Simulation summary

Task: estimate the LDA result for Er-doped tetragonal (P42/nmc) ZrO2 with Er on 12.5% of cation sites and compensating vacancies on 3.12% of O sites (relaxed lattice parameters and positions (zero stress), one Zr28Er4O62 SQS, no configurational averaging) (remark: not checked against measurements).
Answer: ⟨ε∞⟩ 5.42

Task: estimate the r²SCAN+rVV10 result for a single Ru adatom on Cu(100) with both in-plane lattice constants reduced by 1.5% (remark: not checked against measurements).
Answer: lowest-barrier direction's hop activation energy 0.697 eV and exchange-mechanism migration barrier of the adatom at the surface 0.949 eV

Q: What does r²SCAN+rVV10 give for Si(110), with one H on each top Si atom, after adsorbing 4.8 HCl per nm² (1.25 nm² cell) (remark: a rebuilt layer, which a real surface needn't reach; from a provisional projection)?
A: The mean H-Si ICOHP for added hydrogen bonded to 1 Si is -6.08 eV and the ICOBI_avg (H–Si) for added H with 1 H–Si bonds is 0.92.

Task: estimate the RPBE//r²SCAN+rVV10 result for the etch step (*Ge)2(*GeH)GeH + H2O(g) + H2O(g) → (*Ge)2GeH(OH) + *GeH2 + H2O(g) (H2O breaking the Ge-Ge dimer bond, with a second H2O as the proton's relay) on Ge(100)-(2×1), with one H on each dimer atom (1.28 nm² cell) (remark: r2SCAN+rVV10 missed its lab check on barriers).
Answer: activation energy Ea with respect to the adsorbed reactant state 1.11 eV, relative TS energy (separated reactants = 0) 1.12 eV, Ea,rev (from adsorbed products) 0.69 eV and overall energy barrier (largest increase from any state to a subsequent one, including desorption) 1.20 eV

Q: What does rev-vdW-DF2//r²SCAN+rVV10 give for the reaction IMe → C5H7N2* + H* (by C-H scission; IMe = 1,3-dimethylimidazol-2-ylidene) on clean Mo(110) (simulation cell cross-section 1.12 nm²) (remark: not checked against measurements)?
A: The reaction energy with the products still adsorbed and the surface annealed, referenced to the separated reactants is -3.69 eV.

Task: estimate the transition-state theory on ωB97M-V//r²SCAN+rVV10 result for the reaction O-SiMe3* + N2O → O-SiMe2(OMe)* + N2 (oxidant's insertion; following O-H* + SiMe3(NMe2) → O-SiMe3* + HNMe2; the grafted Si is bonded to one O of the surface) on α-cristobalite SiO2(101) with 4.9 single silanols per nm² (1.63 nm² cell) (remark: not checked against measurements).
Answer: log10 of the surface reaction rate constant in s⁻¹, starting from the adsorbed state, at 300 °C -12.0 and log10 of the surface reaction rate constant in s⁻¹, starting from the adsorbed state, at 400 °C -8.5

Q: What does scalar-relativistic MP2 give for an isolated pair of neutral As and Rb atoms (lowest electronic state found, relative to the separate atoms) (remark: not checked against measurements)?
A: The pair potential V(r) at r = 2.6 Å is -0.158 eV and the pair potential V(r) at r = 2.8 Å is -0.544 eV.

Q: What does r²SCAN+rVV10 give for the reaction Mo(CO)6 → Mo(CO)5* + CO* (dissociative adsorption) on clean Co(0001) (periodic surface cell, 0.84 nm²) (remark: not checked against measurements)?
A: The adsorption energy before reaction, E(adsorbed) − E(separated) is -2.74 eV and the reaction energy relative to the separated reactants is -2.86 eV.

Q: What does ωB97X-D3(BJ) give for gaseous GaCl2(OMe)⁺ (doublet, cation of: dichloro(methoxo)gallium)?
A: The centre-to-ligand Ga–Cl distance is 2.053 Å, the Ga–O separation is 1.978 Å, the bond angle ∠(Cl–Ga–Cl) is 147 °, the smallest angle subtended at gallium by its chlorine and oxygen neighbours is 106 ° and the maximum bond angle θ(Cl-Ga-O) is 108 °.

Task: estimate the transition-state theory on RPBE//r²SCAN+rVV10 result for the ligand transfer F* + BCl3 → Cl* + BFCl2, which hands Cl to a top Al atom (originally bonded to 6 F) on α-AlF3(01-12), six-coordinated site (1.92 nm^2 surface supercell) (remark: r2SCAN+rVV10 missed its lab check on barriers; a lower path may exist).
Answer: log10 of the reaction rate per free site (s⁻¹) from the gas at 1 Torr and 150 °C -11.9, log10 of the reaction rate per free site (s⁻¹) from the gas at 1 Torr and 250 °C -9.6 and log10 of the reaction rate per free site (s⁻¹) from the gas at 1 Torr and 350 °C -8.0

Q: What does harmonic transition-state theory on RPBE//rev-vdW-DF2 give for Rh(111): AlH3(N(CH3)3)* -> AlH2(N(CH3)3)* + H* (remark: it probably has a faster way to split)?
A: The log₁₀(k_−1/s⁻¹), reverse step, per site with θ = 1 for each reacting adsorbate, T = 300 °C is 12.3 and the log10 of the reactive sticking probability at 300 °C is 0.0.

Task: estimate the r2SCAN result for a Ni-on-Al substitution in ruthenium monoaluminide (Pm-3m, #221) (element-rich limits at μi = μi(pure element) or where a vacancy formation energy reaches zero, other compounds neglected) (remark: not checked against measurements).
Answer: heat of solution of bulk nickel at the Ru-rich limit 0.53 eV and heat of solution of bulk nickel at the Al-rich limit 1.95 eV

Task: estimate the r²SCAN + harmonic transition-state theory result for interstitial O diffusion in dititanium nitride (P42/mnm, #136) (along the [001] axis of maximum diffusivity) (remark: not checked against measurements; one saddle of the network is mostly a move of host atoms, with an assumed prefactor).
Answer: log₁₀ D (D in m²/s) at 100 °C -13.5, log₁₀ D (D in m²/s) at 400 °C -10.5, log₁₀ D (D in m²/s) at 800 °C -9.1, activation energy for diffusion from the Arrhenius slope at 400 °C 0.50 eV and log10 of the diffusion pre-exponential factor D0 (m²/s) at 400 °C -6.8

Task: estimate the PW6B95-D3(BJ)//ωB97X-D3(BJ) result for the complex of MoOCl2 with SiH3Cl produced in the gas-phase abstraction reaction between MoOCl3 and SiH3 (triplet multiplicity) (remark: not checked against measurements).
Answer: ΔH(298 K) relative to separated reactants -155.0 kJ/mol

Task: estimate the r²SCAN with semicore states result for a Ga atom (bonded to 4 O at 1.80 to 1.89 Å) in amorphous In-Ga-Zn-O (In:Ga:Zn = 1:1:2) (pristine, quenched model 3) (remark: such values missed their lab check; a learned potential made the glass).
Answer: ⁷¹Ga quadrupole coupling constant (C_Q) 17.5 MHz

Task: estimate the rev-vdW-DF2 result for the reaction C2H4* → 2 CH2* on N-terminated ε-TaN(10-11) (remark: this method missed its lab check).
Answer: transition-state energy relative to the adsorbed reactant 1.58 eV and Ea,app (from the gas-phase reactant) -0.47 eV

Task: estimate the scalar-relativistic r²SCAN result for an isolated pair of neutral O and Bi atoms (lowest electronic state found).
Answer: splitting between the two lowest-energy electron configurations found (R = 1.1 Å) 0.22 eV

Q: What does RPBE on r²SCAN+rVV10 geometries give for a polar tetragonal (P4mm) PbTiO3(001) slab between the (001) faces of two short-circuited platinum electrodes (17 cation planes thick, ending in PbO, fcc Pt strained to fit the film, abrupt single-domain model, with La in place of all the outermost cations at its top interface) (remark: not checked against measurements)?
A: The net energy change on reversing the polarization from down to up is 1.58 J m⁻².

Q: What does r²SCAN on r²SCAN+rVV10 geometries give for an O atom (in O2; bonded to O, and to Ge of the surface) of reacted O3 (split into O (on Si) and O2 (on Ge and Si)) on Si0.5Ge0.5(100)-(2×1), with one H on each dimer atom (coverage 0.82 per nm²) (remark: one random arrangement of the alloy; other products may be lower)?
A: The net Bader charge of the oxygen atom in the ground state is -0.60 e.

Task: estimate the DD-PBE0 result for H interstitial in amorphous In-Ga-Zn-O (In:Ga:Zn = 1:1:4) (averaged across samples) (remark: a learned potential made the glass; the activation energy is too high, to judge by measurements).
Answer: long-range migration barrier from the lowest-energy site, charge state +1 1.30 eV

Task: estimate the r²SCAN+rVV10//rev-vdW-DF2 result for SiCl3N(CH3)2(ads) on CoSi(100) with Co/Si termination (remark: the same calculation in rev-vdW-DF2 missed its lab check on binding energies; an adsorbed state has a lower form, perhaps behind a barrier; the slab's lower magnetic state isn't used).
Answer: free energy of adsorption with harmonic vibrational contributions at 200 °C and 10 Pa 0.21 eV, free energy of adsorption with harmonic vibrational contributions at 300 °C and 10 Pa 0.49 eV and free energy of adsorption with harmonic vibrational contributions at 400 °C and 10 Pa 0.76 eV

Q: What does HSE06+D3(BJ) give for near-interface V_S, amorphous HfO2 on 1L WS2 (1.5 Å into the monolayer WS2 from interface 1, total charge 0, reaction: the S vacancy + H2 → 2 H on its cations) (remark: one path at one site in one model; not checked against measurements)?
A: The ΔEIS vs. neutral site + H2(g) is 0.08 eV, the transition-state energy relative to the isolated neutral site and gas-phase H2 is 0.65 eV and the EFS − E(site⁰) − E(H2, gas) is -0.61 eV.

Task: estimate the CCSD(T)//ωB97X-D3(BJ) result for dissociative electron attachment to gas-phase SnCl3I yielding I⁻ and SnCl3 (remark: not checked against measurements).
Answer: thermochemical threshold Eth(0 K) -0.51 eV

Task: estimate the RPBE + defect scattering theory result for a Ta-on-Al substitution in scandium trialuminide (Pm-3m, #221) (remark: not checked against measurements).
Answer: dilute-limit defect resistivity per at.% 25.0 μΩ cm per at.%